formula, case, method, remark, result
"freestanding ZrO2 membrane with (100) faces and 6 cation layers, derived from the monoclinic P21/c polymorph", with 4 H2O taken up on each face per 28 Å² cell, HSE06 on r2SCAN+rVV10 geometries, not checked against measurements; some molecules are loosely bound and turn easily; sensitive to the arrangement of H; the k-mesh can miss a band edge, ionization energy of the surface with the higher vacuum level 8.53 eV; ionisation potential referenced to the lower of the two faces' vacuum levels 8.44 eV; E_EA on the high-vacuum-level side of the film 3.20 eV; electron affinity relative to the lower of the film's two vacuum levels 3.11 eV; theoretical E_gap (counting any surface states) 5.33 eV
"slab model of the orthorhombic Pbcn HfO2 (001) surface (free-standing, 8 cation layers)", "indexed on a 4.9 × 5.7 × 5.2 Å cell, bare", one-shot HSE06 on r2SCAN+rVV10 orbitals and geometries, this method missed its lab check; the k-mesh can miss a band edge, ionisation energy from the bulk band edge (mean of both faces) 8.42 eV
"slab model of the orthorhombic Pca21 Hf0.5Zr0.5O2 (011) surface (free-standing, 7 cation layers)", "polar axis c, Hf and Zr in alternate planes, bare", HSE06 on r2SCAN+rVV10 geometries, this method missed its lab check; it may have no barrier to the lower form; only metastable; the k-mesh can miss a band edge, bulk-referenced IP on the positive side of the polarization 6.10 eV; bulk-referenced IP on the negative side of the polarization 8.06 eV